Simulation summary

With GGA-PBEsol, we obtain for the band of the rock of SiH3 bonded to Si (mixed with the motion of the slab's own bonds; Si-Cl stretch of Cl bonded to Si; 2 modes per cell) at the reacting site after the step SiH3Cl(g) → SiH3* + Cl* (at the two atoms of one dimer (bare Si and bare Si)) on Si(001)-(2×1):H surface (termination intact outside the sites involved) (2.4 nm² cell) (remark: not checked against measurements; the product may have lower forms) a per-cell infrared absorption intensity for light polarized normal to the surface of 14 km/mol. Calculations on the band of the twist of CH2 bonded to C and Si (mixed with the rock of CH3 bonded to C; the lower in wavenumber of 2 such; one mode per cell) at the reacting site after the step O-H* + Si(nPr)(OMe)3 → O-Si(nPr)(OMe)2* + MeOH on α-cristobalite SiO2(101) with a single-silanol density of 4.9 nm⁻² (1.6 nm² cell) with rev-vdW-DF2 (remark: not checked against measurements; the product may have lower forms) yield a per-cell infrared absorption intensity for light polarized normal to the surface of 4.7 km/mol.